[r²SCAN] amorphous SiO₂/HfO₂ interface modified by an oxide layer of 75 at.% Ba and 25 at.% Lu on a cation basis (remark: a learned potential made the glass): Vth change = -1.09 V, added thickness = 2.91 angstrom, relative energy per cation (crystalline oxide = 0) = -1.17 eV
[r²SCAN] amorphous SiO2/HfO2 with an oxide layer of 75% Ho and 25% Sc (remark: a learned potential made the glass): Vth change = -0.312 V, added thickness = 2.36 angstrom, relative energy per cation (crystalline oxide = 0) = 0.040 eV